Simulation summary

1. Al(C₂H₅)Br adsorbed on the ZrAl₃(110) surface, D0₂₃ structure, Al-terminated: RPBE//rev-vdW-DF2 (remark: the same calculation in rev-vdW-DF2 missed its lab check) formation energy relative to Al(s), HBr(g), CH₄(g) and H₂(g) -0.18 eV
2. 3C-SiC, Pb(C), charge +3, 3 unpaired electrons: r2SCAN meta-GGA direction-independent on-site spring constant k of lead 17.5 eV/Å²
3. initially adsorbate-free anatase TiO₂(001) with 5.5 O per nm² swapped for S, 1.28 nm² cell: RPBE//r2SCAN+rVV10 (remark: the starting surface has a lower form) surface-modification-induced change in vacuum level relative to the electrostatic potential at the slab center 1.33 eV
4. 2H-WS₂ (P6₃/mmc), N(S)–Hᵢ center, 2H polytype, at the measured lattice, charge 0, C3v symmetry, local vibrational mode: the highest of 4, mainly a stretch of N-H: r2SCAN meta-GGA deuterium isotopic shift Δν in the harmonic approximation (D substituted for the defect H) -928.9 cm^-1, H/D wavenumber ratio in the harmonic approximation on deuteration of the defect 1.366, isotopic shift in harmonic frequency on replacing the defect's ¹⁴N with ¹⁵N -7.9 cm^-1
5. O vacancy with added N near the amorphous ZrO₂/amorphous SiO₂ interface, 0.3 Å into the amorphous ZrO2 from interface 1: HSE06 hybrid DFT (remark: one site in one model) total spin magnetic moment (q = +4) 1 μB, nearest-neighbour distance of the N atom (N–O), q = +4 1.261 Å, q_IAO(N), charge state +4 0.06 e, largest Hirshfeld atomic magnetic moment, on N, in charge state +4 0.46 μB
6. a shorted capacitor of polar (Pca21) ZrO2 (001) between Au(111) electrodes, 8 cation planes thick, fcc Au strained to fit the film, abrupt single-domain model, polarization counted from cubic fluorite, at the interface that the polarization points toward: r2SCAN+rVV10 (remark: not checked against measurements; an electrode reconstructed; the film reconstructed here) distance between the film's outermost cation plane and the first electrode plane 2.69 Å, Δz_buckling (first electrode layer) 0.49 Å, electrode Bader charge (half nearest the interface) -2.39 e/nm², mean Bader charge on the outermost oxygen atoms of the film -1.27 e, Δz_max of the film's O beyond its outermost cations 0.41 Å
7. CH₃ adsorbed on the Mo(110) surface precovered with 1.7 × 10^14 C₆H₆/cm², 1.75 nm² cell: optB88-vdW//rev-vdW-DF2 (remark: the same calculation in rev-vdW-DF2 missed its lab check on clean surfaces; the clean surface's cell may differ in width) adsorption energy penalty vs. the clean surface (positive = weaker binding) 0.08 eV
8. a bilayer of α-In2Se3-type In2Te3 (fourfold side up) on α-In2Se3-type In2Te3 (fourfold side down) in AbBcA BcAaB stacking, sites lettered from the bottom, anions in capitals: DFT-LDA (remark: not checked against measurements; a layer's own planes slip at some shifts, so it may keep its form only by symmetry) interlayer distance between facing atomic planes 2.663 Å, wavenumber of the rigid-layer shear mode 17.6 cm^-1, rigid-layer LBM frequency 22.0 cm^-1
9. amorphous In-Zn-O with In:Zn = 5:1, O atom (bonded to 2 In and 2 Zn; 2.86 Å from the defect) at an O vacancy holding one H (charge -1; as H on metal; the missing O was bonded to 4 In; nearest metals In at 1.7 Å, In at 2.4 Å, In at 2.4 Å, In at 2.8 Å and Zn at 3.4 Å): r2SCAN meta-GGA (remark: such values missed their lab check; a learned potential made the glass; metals trap two of the electrons, and in HSE06 such forms are almost never as stable as charge +1) NQCC C_Q for ¹⁷O -1.90 MHz, quadrupolar asymmetry parameter η_Q 0.67
10. hydroxylated rutile SnO2(110), with 4.7 terminal OH and 4.7 bridging OH per nm², ordered monolayer of the silanetriol C6H8O3Si (O-H* + R-Si(OH)3 → O-Si(OH)2R* + H2O, R = phenyl), 4.66 molecules per nm², 2 per cell: rev-vdW-DF2 (remark: not checked against measurements; sensitive to the slab's thickness; the silanes aren't cross-linked; includes a rearrangement of the surface) SAM formation energy per molecule vs the unfunctionalized surface and gas-phase precursor (negative if exothermic) -0.43 eV, monolayer formation energy per unit area from the uncoated surface and the gas (negative if favourable) -2.0 eV/nm²
11. zinc-blende SiGe (F-43m), Mn on Si's site, an ordered alloy, charge +1, spin 1, about Td symmetry, nucleus: Si with 4 Ge at 2.40 Å, 6.8 Å from the atom with the most spin, mean of 12 alike: DD-PBE0 on HSE06 geometries (remark: may be spin-contaminated) Voronoi spin population of the atom -0.002 electrons
12. wurtzite GaN (P63mc), Li on Ga's site next to P on N's site, charge -1, spin 1/2, about C3v symmetry, nucleus: N with 4 Ga at 1.95 to 1.96 Å, 3.4 Å from the atom with the most spin, mean of 3 alike: PBEsol on HSE06 geometries isotropic ¹⁴N hfcc 4.26 MHz, axial part b of the ¹⁴N hyperfine interaction (A∥ = a_iso + 2b) 1.71 MHz, ¹⁴N nuclear quadrupole coupling constant 0.25 MHz, Voronoi spin population of the atom 0.033 electrons
13. InGaZnO₄ (P2/m), Al(Ga)–Va(Ga) center, with its cations ordered, net spin 0 μB at charge -1 and 1 μB at charge -2, in a metastable form at charge -1: DD-r2SCAN (remark: one charge is never the lowest (negative U); a lower electronic state was found; such values missed their lab check) photon energy of vertical emission on electron capture at charge -1, if radiative 3.29 eV, vertical photoionisation energy for hole release from charge state -1 0.79 eV
14. an extra Ga atom in amorphous LaAlO3, charge +3, Fermi level at mid-gap, mean over cells' lowest sites: r2SCAN meta-GGA (remark: not checked against measurements; a learned potential made the glass; the glass settled further in some cells) incorporation energy with respect to bulk Ga 0.05 eV, solution energy relative to an isolated Ga atom -2.79 eV
15. hydroxylated wurtzite ZnO(0001), with 5.6 bridging OH per nm², ordered monolayer of the aminosilane C16H37NSi (O-H* + R-SiMe2(NMe2) → O-SiMe2R* + HNMe2, R = dodecyl), 2.22 molecules per nm², 2 per cell: rev-vdW-DF2 (remark: this kind of calculation missed its lab check; the polar slab has an unscreened field; such changes were mostly too negative) Φ_coated − Φ_uncoated (step in E_vac at zero band bending) 0.64 eV
16. atomic H adsorbed on Al-terminated RuAl(100) precovered with 2.5 Me-amd per nm², 1.61 nm² cell, Me-amd: N,N'-dimethylacetamidinate: r2SCAN+rVV10//rev-vdW-DF2 (remark: the same calculation in rev-vdW-DF2 missed its lab check on clean surfaces) formation energy referenced to gas-phase H₂ -0.33 eV
17. amorphous In-Ga oxide (In:Ga = 3:1), O atom (bonded to 4 In; 3.48 Å from the defect) at an O vacancy holding one H (charge -1; as H on metal; the missing O was bonded to 4 In; nearest metals In at 2.0 Å, In at 2.3 Å, In at 2.3 Å, In at 2.3 Å and In at 3.6 Å): r2SCAN meta-GGA (remark: such values missed their lab check; a learned potential made the glass; it may ionize in a larger cell; metals trap two of the electrons, and in HSE06 such forms are almost never as stable as charge +1) NQCC C_Q for ¹⁷O -2.41 MHz, quadrupolar asymmetry parameter η_Q 0.25
18. bare MgO(100), reaction ZnEt2 → ZnEt* + Et* (dissociative adsorption), 1.41 nm² cell: HSE06-D3(BJ)//r2SCAN+rVV10 (remark: not checked against measurements) precursor-state adsorption energy before reaction (negative = bound) -1.18 eV
19. unmodified platinum (111), ordered monolayer of the thiol C2H6S (R-SH → RS* + ½ H2, R = ethyl), 4.28 molecules per nm², 2 per cell: BEEF-vdW on rev-vdW-DF2 geometries (remark: this kind of calculation missed its lab check; such changes were mostly too negative) ΔWF upon coating -2.08 eV
20. a shorted capacitor of polar (Pca21) Hf0.5Zr0.5O2 (111) between Ir(111) electrodes, 6 cation planes thick, ordered alloy, fcc Ir strained to fit the film, abrupt single-domain model, polarization counted from cubic fluorite, with 1/2 O added and 1/2 H added for each outermost cation at its top interface, polarized away from the top interface: TASK on r2SCAN+rVV10 geometries (remark: not checked against measurements) change in conduction band offset at the top electrode relative to the stoichiometric interface 0.52 eV
21. sphalerite-type CdTe, Cl(Te)–P(Te) center, charge 0, Cs symmetry, local vibrational mode: the highest of 4, mainly a stretch of Cd-P: PBEsol at r2SCAN's lattice harmonic vibrational frequency (64-site supercell, single k-point) 319 cm^-1
22. cubic SrTiO₃ (Pm3̄m), Cd(Ti), with the pure elements as reservoirs: HSE06 hybrid DFT (remark: a hybrid suits this metal reservoir poorly; not checked against measurements) formation energy (E_F = E_g/2) 8.85 eV, stable charge state q at midgap E_F -2 e, E_form at the VBM (q = +1) 10.21 eV, E_form at the VBM (q = 0) 10.55 eV, E_form at the VBM (q = -2) 12.18 eV
23. MoF₆* + H* → MoF₅* + HF* on Mo/Si-terminated tetragonal MoSi₂(110): optB88-vdW//rev-vdW-DF2 (remark: this method puts whole depositions too far uphill) reaction energy with each species adsorbed separately -0.67 eV
24. amorphous Ga-Zn-O with Ga:Zn = 1:1, Ga atom (bonded to 4 O; 3.54 Å from the defect) at an O vacancy holding one H (charge -1; as H on metal; the missing O was bonded to 2 Ga and 1 Zn; nearest metals Ga at 1.9 Å, Zn at 2.1 Å, Ga at 2.6 Å, Zn at 3.0 Å and Zn at 3.1 Å): r2SCAN meta-GGA (remark: not checked against measurements; a learned potential made the glass; metals trap two of the electrons; without the cell's charged background, about 0.2 eV higher per unit of positive charge; with the core hole its sign may differ) Ga 1s XPS binding energy shift (initial-state approximation) referenced to the mean of all Ga sites in the defect-free film -0.24 eV, initial-state gallium 1s core-electron binding energy minus that of the same atom without the defect -0.02 eV